First-principles data

Ca(N3)2·2H2O (space group P21/c) by r²SCAN+rVV10 shifted to the HSE06 gap -> V-number 32
C15H10BrFO (space group P-1) by r²SCAN+rVV10 shifted to the HSE06 gap -> V-number 9.1